hexagonal WC, ε_[0001] = +1.6%, uniaxial by SevenNet-0 (machine-learned potential) → elastic strain energy 5.280 meV/atom, uniaxial stress (tension positive) 10.18 GPa
B2 NiAl (Pm-3m) by PBEsol (remark: without LO-TO splitting) → highest optical phonon frequency at Γ 303 cm^-1
ordered In$_{0.75}$Al$_{0.25}$Sb$_{0.5}$As$_{0.5}$ (C2), at 1 gigapascals by DD-r²SCANH+SOC → theoretical direct gap E$_{g}$,dir 0.822 eV
ordered Mg$_{0.5}$Hg$_{0.5}$S (Cm) by TASK → hole effective mass (harmonic mean over directions) 1.163 m_0
ordered ZnS$_{0.75}$Te$_{0.25}$ (R3m) by HSE06 → lowest ω$_{opt}$(Γ) (< 0 if imaginary) 42.81 cm^-1
Mo$_{2}$Mn$_{3}$Si (molybdenum manganese silicide) (R-3m) by SevenNet-l3i5 (machine-learned potential) → elastic stiffness constant C$_{44}$ 78.90 GPa, Poisson's ratio (Hill) 0.342, speed of sound (longitudinal, polycrystalline) 5.849 km s⁻¹, speed of sound (shear waves, polycrystal) 2.869 km s⁻¹, Debye temperature (elastic) 411.5 K
HfZrS2Te2 (Cm) by r²SCAN+D3(BJ)-ATM+SOC → theoretical VBM–CBM gap 0.00 eV
BaLiCuSi (R3m) by HSE06 → DOS within ~0.2 eV of E$_{F}$ 0.264 states/eV per atom, average band velocity magnitude at E$_{F}$ 5.454 10⁵ m/s
Al$_{6}$P$_{2}$AsSb$_{3}$ (P3m1), -1.5% (11-20) biaxial strain by HSE06 → theoretical direct gap E$_{g}$,dir 0.739 eV, elastic strain energy 5.067 meV/atom, mean in-plane stress σ$_{∥}$ (positive = tensile) -2.146 GPa
ordered Cd$_{0.5}$Zn$_{0.5}$S$_{0.625}$Se$_{0.375}$ (R3m) by PBEsol → ΔH$_{f}$ -0.65 eV per atom
WZ AlAs, uniaxially strained by +2.4% along [0001], zero transverse strain by HSE06 → theoretical VBM–CBM gap 2.26 eV [measured: unstrained AlAs (F-43m): band gap = 2.16 eV (298 K)]
LiPbCl3 (Pm) by mBJ → hole effective mass (harmonic mean over directions) 3.617 m_0
Rh$_{3}$Cd$_{2}$Sb (rhodium cadmium antimonide) (P-3m1) by r2SCAN → ΔH$_{f}$ -0.30 eV per atom
La-Ir-Co compound LaIrCo$_{2}$ (C2/m) by optPBE-vdW → magnetic moment per atom 0.46 Bohr magnetons per atom
ordered NaIn$_{0.5}$Ga$_{0.5}$S$_{2}$ (I-4) by LDA → ΔH$_{f}$ -0.99 eV per atom
In$_{4}$N$_{2}$PAs (R3m) by MACE-MPA-0 (machine-learned potential) → ΔH$_{f}$ 0.07 eV per atom